Simulation summary

* NiV2S4 in C2/m, on the lattice of NiAl2S4: PBEsol+DMFT largest persistent d-electron local moment in the paramagnet 0.750 μB, highest instantaneous on-site magnetic moment of the d electrons 1.909 μB, quasiparticle mass enhancement 1.864
* tantalum cobalt silicide TaCoSi in P42/mmc: PBEsol+DMFT largest persistent d-electron local moment in the paramagnet 0.118 μB, highest instantaneous on-site magnetic moment of the d electrons 1.408 μB, quasiparticle mass enhancement 1.156
* Ba2MnTeO6 in I4/mmm: PBEsol+DMFT (remark: not the ground state) largest persistent d-electron local moment in the paramagnet 4.788 μB, highest instantaneous on-site magnetic moment of the d electrons 4.810 μB
* Sc7Ni2Te2 in Imm2: PBEsol+DMFT largest persistent d-electron local moment in the paramagnet 0.009 μB, highest instantaneous on-site magnetic moment of the d electrons 1.032 μB, quasiparticle mass enhancement 1.021
* MgCdRh8Zn4Sn2 in I4/mmm: PBEsol+DMFT largest persistent d-electron local moment in the paramagnet 0.062 μB, highest instantaneous on-site magnetic moment of the d electrons 1.077 μB, quasiparticle mass enhancement 1.142
* Nb-Ru-Mo compound Nb3RuMo4 in P4/mmm: PBEsol+DMFT largest persistent d-electron local moment in the paramagnet 0.261 μB, highest instantaneous on-site magnetic moment of the d electrons 1.788 μB, quasiparticle mass enhancement 1.172
* titanium cobalt germanide TiCo4Ge3 in I4/mmm, ε_biax = -2.4% in the (001) plane: PBEsol+DMFT largest persistent d-electron local moment in the paramagnet 0.307 μB, highest instantaneous on-site magnetic moment of the d electrons 1.579 μB, quasiparticle mass enhancement 1.564
* CrFe3Te4 in P-43m: PBEsol+DMFT largest persistent d-electron local moment in the paramagnet 2.147 μB, highest instantaneous on-site magnetic moment of the d electrons 2.576 μB